{"compound": "Sr3RhO5", "space_group": "Pcca", "method": "DFT-r2SCAN", "volume per atom [Å³/atom]": 15}
{"compound": "Mo2S5", "space_group": "P1, no. 1", "method": "DFT-r2SCAN", "volume per atom [Å³/atom]": 21}
{"compound": "Cr3LaAs3", "space_group": "Pnma, no. 62", "method": "r²SCAN+rVV10", "volume per atom [Å³/atom]": 19}
{"compound": "SiB2", "space_group": "C2/m", "system": "no spin", "method": "DFT-r2SCAN", "volume per atom [Å³/atom]": 11}